According to PBEsol, substitutional Ti on the Si site (Ti_Si) in wurtzite-derived beryllium silicon nitride (1-in-8 replacement) has a calculated max. energy gap near EF of 3.578 eV and a calculated energy separation between the highest filled and lowest empty states of 3.578 eV. At the r2SCAN level, the Pt-Al-In compound Pt₄Al₅In in No. 8 shows a formation energy per atom of -0.98 eV/atom. At the r2SCAN level, substitutional Mn on the Ni site (Mn_Ni) in niobium nickel sulfide Nb₃NiS₆ in No. 182 (1-in-4 replacement) shows an electronic density of states near the Fermi level (within about 0.4 eV) of 0.392 states/eV per atom, a near-EF spin polarization of 17.31 %, a net spin magnetisation per cell of 9.252 μ_B and a highest spin moment of any atom of 4.270 μ_B. At the WC level, Rb2PdO2 in Cmc21 shows a me* of 2.40 m_e.